Simulation summary

formula  symmetry  system  theory  result
monoclinic iridium platinum palladium silicide Ir2PtPdSi4  Pm  +1.6% biaxial strain parallel to (001)  LAK  atomic volume 15.2 Å³ per atom
trigonal C3 Ge2 Pb1  P3m1  -  PBEsol  formation energy from the elements 0.92 eV/atom